LaIr2Ga2 (I4/mmm) by HSE06 (remark: doubtful: it includes the strain energy of another functional's geometry) => formation enthalpy -0.9 eV atom⁻¹
GaB4As3Sb2 (R3m) by PET-OMat-S (machine-learned potential) => formation enthalpy 0.2 eV atom⁻¹
ScBr2Cl (C2/m) by r2SCAN+D3(BJ) => formation enthalpy -2.3 eV atom⁻¹
ZrAgCu4 (F-43m) by PET-OMat-S (machine-learned potential) => formation enthalpy -0.2 eV atom⁻¹